Computed values

At the r2SCAN+rVV10 level, a free-standing (-111) slab of monoclinic (P21/c) Hf0.5Zr0.5O2 with 6 cation layers (Hf and Zr in alternate planes, with 2 H2O taken up on each face, doped with 1 Ge for Hf per 44 Å² cell, dopants in the middle layers) (remark: not checked against measurements; sensitive to the arrangement of H) shows an average change in bond vectors upon doping, cation layer 1 counted from the side whose vacuum level is higher before doping of 0.03 Å, an average change in bond vectors upon doping, cation layer 2 counted from the side whose vacuum level is higher before doping of 0.05 Å, an average change in bond vectors upon doping, cation layer 3 counted from the side whose vacuum level is higher before doping of 0.11 Å, an average change in bond vectors upon doping, cation layer 4 counted from the side whose vacuum level is higher before doping of 0.22 Å, an average change in bond vectors upon doping, cation layer 5 counted from the side whose vacuum level is higher before doping of 0.09 Å and an average change in bond vectors upon doping, cation layer 6 counted from the side whose vacuum level is higher before doping of 0.04 Å.
According to r2SCAN with semicore states, an O atom (bonded to 3 In and 1 Zn at 1.96 to 2.31 Å) in amorphous In-Zn oxide (In:Zn = 1:5) (defect-free, quenched sample 3) (remark: such values missed their lab check; a learned potential made the glass) has a nuclear quadrupole coupling constant C_Q of ¹⁷O of 1.78 MHz.
According to RPBE, Nb 5-atom cluster on the bare (001) face of tetragonal W2N (β-Mo2N-type) (lowest-energy structure found, unreacted with the surface) (remark: the same calculation in r2SCAN+rVV10 missed its lab check; rests on an intact structure that is metastable against reacting with the surface; the surface is metastable, as it has a lower form) has an E_b/n relative to isolated adatoms (positive = attractive) of 0.70 eV, an E_(N−1) + E_1 − E_N (adsorbed clusters and isolated adatom) of 0.63 eV, a formation energy per atom relative to the bulk metal of 0.64 eV, a binding energy per atom relative to free atoms (positive = bound) of 5.74 eV and a splitting energy into 3-atom + 2-atom adsorbed clusters of 1.70 eV.
According to r²SCAN, a Zn atom (bonded to 4 O; 3.18 Å from the defect) at an O vacancy holding one H (charge -1; as H on metal; the missing O was bonded to 1 Ga and 3 Zn; nearest metals Ga at 1.8 Å, Zn at 2.1 Å, Zn at 2.2 Å, Zn at 2.8 Å and Zn at 3.2 Å) in gallium zinc oxide (amorphous, 1 Ga per 2 Zn) (remark: not checked against measurements; a learned potential made the glass; metals trap two of the electrons, and in HSE06 such forms are almost never as stable as charge +1; without the cell's charged background, about 0.2 eV higher per unit of positive charge; with the core hole its sign may differ) has a Zn 1s XPS binding energy shift (initial-state approximation) referenced to the mean of all Zn sites in the defect-free film of -0.10 eV and an initial-state chemical shift of the Zn 1s XPS binding energy from the same atom's defect-free value of -0.06 eV.
According to r2SCAN-D4//ωB97X-D3(BJ), the gas-phase dissociative ionization e⁻ + CrO2H(NMe2) → Cr(O)H(NMe2) + O⁺ + 2 e⁻ (remark: not checked against measurements; the double hybrid and the other functionals disagree) has a thermodynamic threshold (T = 0 K) of 19.54 eV.
According to r2SCAN+rVV10, the etch step Br2(g) → Br (on a further Ge and a further Ge) + Br (on the site's own Ge), with the surface's Ge-Ge parted, and Ge-F formed (the first reaction of Br2 near the Ge-Ge back bond of (*Ge)2GeF2; once the site has reacted with 1 F2) on F/Ge(100)-(2×1) with F-Ge-Ge-F dimers (supercell cross-section 1.28 nm²) (remark: so low a frequency is only rough) has a ν_imag(TS) (lower bound) of 89 cm-1.
At the LAK ΔSCF on r2SCAN geometries level, the O atom (of those within 4 Å) whose 1s level changes most at an O vacancy holding one H (charge -1; with two electrons trapped on metals) in indium zinc oxide (amorphous, 1 In per 2 Zn) (remark: not checked against measurements; a learned potential made the glass; most sites may ionize in a larger cell; some sites include a lasting rearrangement of the glass; most sites are probably less stable than at charge +1) shows an O 1s XPS BE shift variability between sites (1 SD, n = 24) of 0.45 eV.
At the rev-vdW-DF2 level, CH3CCHNCH3 adsorbed on Al/Cu-terminated θ-CuAl2 (101) slab (remark: the surface itself rearranges) shows a total net Bader charge summed over the adsorbate atoms of -1.26 e, a ΔΦ (after minus before adsorption) at one adsorbate per 1.41 nm² of -0.55 eV and a highest-frequency harmonic mode of the adsorbate of 3008 cm-1.
At the r2SCAN on r2SCAN+rVV10 geometries level, a C atom (bonded to 2 C and 2 Co) of intact adsorbed dicobalt hexacarbonyl tert-butylacetylene on surface-fluorinated (-111)-oriented monoclinic HfO2 (fluorine areal density 18.3 nm⁻²) (surface coverage 0.76 nm⁻²) (remark: the surface is metastable, as it has a lower form; a bond of the surface opens) shows a ground-state QTAIM charge of C of -0.22 e.
At the r²SCAN level, Zr migration by the vacancy mechanism in RhAl (Pm-3m) (on Al's site, paired with a vacancy of Al) (remark: this method missed its lab check) shows an E_a for diffusion at constant c_v of 2.26 eV.
At the r2SCAN on HSE06 geometries level, a Zn–Cr defect pair (Zn_Si–Cr_i) in diamond cubic Si (charge -1, spin 5/2, about C3v symmetry, nucleus: Zn with 4 Si at 2.28 to 2.45 Å and 1 Cr at 2.48 Å, part of the defect, 2.48 Å from the atom with the most spin) (remark: the isotropic part lacks core polarization) shows an a_iso(⁶⁷Zn) of -1.25 MHz and a ⁶⁷Zn anisotropic hyperfine constant b (A∥ = a + 2b) of -0.11 MHz.
At the r2SCAN+rVV10 level, Be-Sn co-doped wurtzite AlN with 16.7% Be and 16.7% Sn on the cation sites (cell and ions relaxed to zero stress, single Al32Be8Sn8N48 SQS cell) shows a mean q_B(Al) of 2.50 e and a mean q_B(Sn) of 2.04 e.